DFT results

## Sc5As4S in I4/m, Sb on the As site, 1 in 16
HISS results
density of electronic states g(E) within roughly 0.4 eV on either side of the Fermi level: 0.186 states/eV per atom